Computed values

clean W(110), tetrakis(dimethylamido)hafnium adsorbed on a full inhibitor layer of 1,3-dimethylimidazol-2-ylidene (bound by IMe → C5H7N2* + ½ H2; 3.4 per nm²), slab cell with a surface area of 1.48 nm² | optB88-vdW//r2SCAN+rVV10 (remark: not checked against measurements) | energy of molecular adsorption, with negative values meaning bound -0.88 eV
bare Cu(111), H2 adsorbed on a full inhibitor layer of 3-hexyne (bound by hexyne → C6H9* + ½ H2; 2.7 per nm²), 1.48 nm² cell | optB88-vdW//r2SCAN+rVV10 (remark: r2SCAN+rVV10 missed its lab check on layers' densities and losses) | energy of molecular adsorption, with negative values meaning bound -0.08 eV
dried amorphous SiO2, with strained, exposed Si and 1.4 free OH per nm², tetrakis(dimethylamido)hafnium adsorbed on a full inhibitor layer of butanethiol (bound by BuSH → C4H9S* + H*; 0.7 per nm²), 1.45 nm² cell | optB88-vdW//r2SCAN+rVV10 (remark: not checked against measurements; one patch of a glass that a learned potential made; the slab has a lower form) | energy of molecular adsorption, with negative values meaning bound -2.19 eV
clean Mo(110), HfCl4 adsorbed on a full inhibitor layer of trimethoxy(propyl)silane (bound by Si(nPr)(OMe)3 → SiC5H13O2* + CH2O* + ½ H2; 2.0 per nm²), less one molecule per cell,, slab cell with a surface area of 1.54 nm² | r2SCAN+rVV10 (remark: not checked against measurements; it binds more strongly between the inhibitors) | energy of molecular adsorption, with negative values meaning bound -2.78 eV